Crystal & Symmetry & Functional & Result \\
\hline
yttrium scandium gallium nitride (Y$_6$ScGaN$_8$) & No. 166 & DFT (r2SCAN) & ρ 5.805 g cm⁻³; ⟨d$_{NN}$⟩ 2.372 Å; unit-cell parameter a 3.391 Å; c-axis length 65.50 Å; ⟨d⟩ from the Ga site to its 6 NNs 2.271 Å \\
Sn$_2$TiS$_5$Se & No. 156 & rev-vdW-DF2 & ρ 4.351 g cm⁻³; ⟨d$_{NN}$⟩ 2.557 Å; unit-cell parameter a 3.630 Å; c-axis length 17.55 Å; ⟨d⟩ from the Ti site to its 6 NNs 2.478 Å \\